Computed values

GGA-PBEsol predicts that rhombohedral CsKH2 [R3m, No. 160] has a volume of 26 A^3/atom.